1. rhombohedral Pd4HfSc3 (11-20) (R-3m, rhombohedral), thickness t = 9.3 Å: GGA-PBEsol workfunction 3.59 eV
2. hexagonal PtIrMg4Si2 (11-20) (P-6m2, hexagonal), thickness t = 10.5 Å: GGA-PBEsol workfunction 4.31 eV
3. trigonal RhGe4 (10-10) (P3121, trigonal), thickness t = 8.9 Å: HSE workfunction 4.51 eV
4. cubic AlNiRuNb (1 1 0) (F-43m, cubic), thickness t = 8.6 Å: HSE workfunction 4.40 eV